DFT results

Q: What does DD-RSH-CAM give for vanadium (V, which isn't a vacancy) on Zr's site in ZrO2 (P42/nmc) (remark: less sure for a partly filled d or f shell; a charge may not be stable; this method missed its lab check)?
A: The (0/+1) defect level above the top of the valence band is 2.80 eV, the (0/+1) defect level below the bottom of the conduction band is 3.87 eV, the (-1/0) defect level above the top of the valence band is 2.99 eV and the (-1/0) defect level below the bottom of the conduction band is 3.67 eV.